First-principles data

With PBEsol, we obtain for Ruddlesden-Popper Sr4Ti3O10 with 2 Sr replaced by Ba per 2 formula units (lowest arrangement found, stress-free, space group Cm, the ideal Ruddlesden-Popper cell's axes a ≤ b) (remark: not checked against measurements; functionals disagree on whether it's polar; the cell is polar, so this may be a frozen ferroelectric's response; includes local shifts around the defects) an ionic polarization from formal charges of 4.0 μC/cm². Calculations on BaTiO3 perovskite with 2 Gd on Ba sites and 1 barium vacancy per 8 f.u. (minimum-energy configuration among those sampled, fully optimized, P4mm symmetry, a ≤ b ≤ c in pseudocubic notation) with LDA (remark: not checked against measurements; functionals give different forms of the perovskite cell; the cell is polar, so this may be a frozen ferroelectric's response; includes local shifts around the defects) yield an ionic polarization from formal charges of 42.5 μC/cm². Calculations on rock-salt MgO with 4 Be for Mg in 16 formula units (one quasi-random cell, (001) film clamped to the lattice of TiN, space group P1, pseudocubic axes a ≤ b) with PBEsol (remark: not checked against measurements; the film keeps a shear from its dopants' order; includes local shifts around the defects) yield an ionic polarization from formal charges of 51.2 μC/cm². With LDA, we obtain for lanthanum- and antimony-doped TiO2 anatase (1 La and 1 Sb in place of titanium in 16 formula units) (zero-stress geometry in Pm, lowest-energy atomic arrangement found, directions of the perfect anatase cell, taking a ≤ b) (remark: not checked against measurements; functionals give different space groups; the cell is polar, so this may be a frozen ferroelectric's response; includes local shifts around the defects) an ionic polarization from formal charges of 7.5 μC/cm². With r2SCAN+rVV10, we obtain for BaTiO3 perovskite with 2 Na on Ba sites and 1 oxygen vacancy per 8 f.u. (lowest-energy configuration found, zero stress, space group Pm, pseudocubic axes with a ≤ b ≤ c) (remark: not checked against measurements; the cell is polar, so this may be a frozen ferroelectric's response; includes local shifts around the defects) an ionic polarization from formal charges of 24.7 μC/cm².